First-principles data

Task: estimate the HSE result for a near-interface N dangling bond back-bonded to three Ga for Si3N4 on polar Al0.25Ga0.75N faces (at a depth of 1.0 Å in Al0.25Ga0.75N, measured from interface 2 between its N face (000-1) and Si3N4) (remark: one site in one model; this method failed its lab check on Si and SiC).
Answer: transition level above valence band of Al0.25Ga0.75N (0/-1) 1.59 eV, transition level below conduction band of Al0.25Ga0.75N (0/-1) 2.13 eV, transition level above valence band of amorphous Si3N4 (0/-1) 1.11 eV and transition level below conduction band of amorphous Si3N4 (0/-1) 3.34 eV